At the hybrid DFT (HSE06) level, the scandium interstitial (Sc(i)) in diamond cubic Si (μ_tot(q = +1) = 2 μB, μ_tot(q = 0) = 3 μB) (remark: the spin is unsure) shows an offset ΔQ of the potential energy curve minima for charge states +1 and 0 of 0.76 amu^½ Å and a peak atomic displacement for the +1/0 charge-state pair of 0.05 Å.

According to DFT (r2SCAN), a rhodium dopant on a silicon site (RhSi) in β-Si3N4 (μ_tot(q = -3) = 0 μB, μ_tot(q = -4) = 1 μB) (remark: one charge is never the lowest (negative U); the spin is unsure; an unsure charge correction) has an offset ΔQ of the potential energy curve minima for charge states -3 and -4 of 3.11 amu^½ Å and a peak atomic displacement for the -3/-4 charge-state pair of 0.25 Å.

According to hybrid DFT (HSE06), the titanium interstitial (Ti(i)) in monoclinic HfO2 (μ_tot(q = +2) = 0 μB, μ_tot(q = +1) = 1 μB) (remark: the spin is unsure) has an offset ΔQ of the potential energy curve minima for charge states +2 and +1 of 1.91 amu^½ Å and a peak atomic displacement for the +2/+1 charge-state pair of 0.14 Å.

According to hybrid DFT (HSE06), H interstitial near the interface of coherent Si0.75Ge0.25 on Si(001) (1.3 Å from interface 1 into the Si, q = +1: bonded to 2 Si, q = -1: bonded to 1 Si) (remark: one site in one model; this method missed its lab check; includes rebonding) has a total mass-weighted displacement, +1/-1 of 5.0 amu^½ Å.

According to DD-r2SCAN, an iridium dopant on a gallium site (IrGa) in alpha-GaN (μ_tot(q = +2) = 0 μB, μ_tot(q = +1) = 1 μB) has an offset ΔQ of the potential energy curve minima for charge states +2 and +1 of 1.63 amu^½ Å and a peak atomic displacement for the +2/+1 charge-state pair of 0.13 Å.

At the DFT (r2SCAN) level, a ruthenium dopant on a zirconium site (RuZr) in monoclinic ZrO2 (P2_1/c) (spin magnetic moments of 1 and 0 μB in charge states -3 and -4, respectively, metastable in charge state -4) (remark: one charge is never the lowest (negative U); it has rearranged away from the named sites) shows an offset ΔQ of the potential energy curve minima for charge states -3 and -4 of 4.41 amu^½ Å and a peak atomic displacement for the -3/-4 charge-state pair of 0.44 Å.

At the DFT (r2SCAN) level, a vacancy of Si in α-quartz SiO2 (P3221) (net spin 0 μB at charge -2 and 1 μB at charge -3) (remark: an unsure charge correction) shows an offset ΔQ of the potential energy curve minima for charge states -2 and -3 of 8.23 amu^½ Å and a peak atomic displacement for the -2/-3 charge-state pair of 1.23 Å.

According to hybrid DFT (HSE06), B on Si's site next to a vacancy of Si in 4H-SiC (P63mc) (on the hexagonal site of Si and the hexagonal site of Si, net spin 2 μB at charge -1 and 3 μB at charge -2, in a metastable form at charge -1) (remark: may be a broken-symmetry spin state; the spin is unsure; the pair isn't bound at some charges) has an offset ΔQ of the potential energy curve minima for charge states -1 and -2 of 0.65 amu^½ Å and a peak atomic displacement for the -1/-2 charge-state pair of 0.07 Å.

According to hybrid DFT (HSE06), a platinum dopant on a hafnium site (PtHf) in HfZrO4 (Pc) (spin magnetic moments of 1 and 0 μB in charge states -1 and -2, respectively, metastable in charge state -1) has an offset ΔQ of the potential energy curve minima for charge states -1 and -2 of 2.92 amu^½ Å and a peak atomic displacement for the -1/-2 charge-state pair of 0.44 Å.

According to hybrid DFT (HSE06), V_O close to the interface in SiO2/Si(001) model 3 (within a-SiO2, 2.7 Å beyond interface 1, first shell of 2 Si) (remark: one site in one model; one charge is only metastable; not converged with the cell's size; this method missed its lab check; includes rebonding) has a total mass-weighted displacement, +2/0 of 14.1 amu^½ Å.

At the DD-r2SCAN level, a vacancy–fluorine defect pair (V(Ge)–F(i)) in diamond-cubic Ge (Fd-3m) (μ_tot(q = +1) = 0 μB, μ_tot(q = 0) = 1 μB) shows an offset ΔQ of the potential energy curve minima for charge states +1 and 0 of 3.61 amu^½ Å and a peak atomic displacement for the +1/0 charge-state pair of 0.35 Å.

At the DD-r2SCAN level, a vacancy of Ga in InGaZnO4 (P2/m) (with its cations ordered, net spin 1 μB at charge -2 and 0 μB at charge -3) (remark: one charge is never the lowest (negative U); the same atoms are lower as another defect) shows an offset ΔQ of the potential energy curve minima for charge states -2 and -3 of 3.62 amu^½ Å and a peak atomic displacement for the -2/-3 charge-state pair of 0.19 Å.

According to hybrid DFT (HSE06), an O vacancy near the interface of amorphous SiO2 on amorphous InGaZnO4 (3.1 Å into the amorphous InGaZnO4 from interface 2, at a site bonded to 1 Ga + 1 In + 1 Zn) (remark: one site in one model; the glass itself may hold the carrier; not converged with the cell's size; a lower structure may be missing; this method missed its lab check; includes rebonding) has a total mass-weighted displacement, +2/0 of 12.7 amu^½ Å.

According to hybrid DFT (HSE06), C on Si's site next to a vacancy of Si in zinc-blende SiGe (F-43m) (an ordered alloy, net spin 1 μB at charge -1 and 0 μB at charge -2) (remark: the spin is unsure; the same atoms are lower as another defect) has an offset ΔQ of the potential energy curve minima for charge states -1 and -2 of 2.51 amu^½ Å and a peak atomic displacement for the -1/-2 charge-state pair of 0.18 Å.

At the DD-r2SCAN level, a phosphorus dopant on an oxygen site (PO) in corundum (Al2O3) (spin magnetic moments of 0 and 1 μB in charge states +3 and +2, respectively, metastable in charge state +2) (remark: it has rearranged away from the named sites; one charge is never the lowest (negative U)) shows an offset ΔQ of the potential energy curve minima for charge states +3 and +2 of 4.05 amu^½ Å and a peak atomic displacement for the +3/+2 charge-state pair of 0.61 Å.

According to hybrid DFT (HSE06), near-interfacial H_i defect in an a-Al2O3/a-InGa3Zn2O8 stack (5.7 Å inside a-Al2O3 from interface 2, coordinated by 1 O (q = +1) or 2 Al (q = -1)) (remark: one site in one model; a metastable level; its depth differs with its charge; this method missed its lab check; includes rebonding) has a total mass-weighted displacement, 0/-1 of 8.0 amu^½ Å.

According to hybrid DFT (HSE06), an O vacancy near the interface of amorphous Al2O3 on amorphous InGaZnO4 (3.9 Å into the amorphous InGaZnO4 from interface 2, at a site bonded to 3 Ga + 1 Zn) (remark: one site in one model; one charge is only metastable; the glass itself may hold the carrier; not converged with the cell's size; an unsure charge correction; a lower structure may be missing; this method missed its lab check; includes rebonding) has a total mass-weighted displacement, +2/0 of 22.7 amu^½ Å.

According to hybrid DFT (HSE06), interstitial H near the interface of monoclinic HfO2(001) on amorphous SiO2 (4.4 Å into the amorphous SiO2 from interface 2, bonded to 1 O at charge +1, bonded to 1 Si at charge -1) (remark: one site in one model; a metastable level; its depth differs with its charge; this method missed its lab check; includes rebonding) has a total mass-weighted displacement, +1/0 of 3.1 amu^½ Å.

According to DD-r2SCAN, C on O's site in beta-Ga2O3 (C2/m) (on the O site with 3 Ga neighbours at a mean 1.87 Å, net spin 1 μB at charge +5 and 0 μB at charge +4) (remark: it has rearranged away from the named sites; the same atoms are lower as another defect; an unsure charge correction) has an offset ΔQ of the potential energy curve minima for charge states +5 and +4 of 10.40 amu^½ Å and a peak atomic displacement for the +5/+4 charge-state pair of 1.10 Å.

At the DD-r2SCAN level, a vanadium dopant on a gallium site in zinc-blende GaAs (μ_tot(q = 0) = 2 μB, μ_tot(q = -1) = 3 μB) shows an offset ΔQ of the potential energy curve minima for charge states 0 and -1 of 2.64 amu^½ Å and a peak atomic displacement for the 0/-1 charge-state pair of 0.18 Å.